First-principles data

Q: What does DFT (r2SCAN) give for the (001) surface of ZrFe4Si2 in P42/mnm (5.5 Å film)?
A: The net spin moment is 1.5 Bohr magnetons per atom.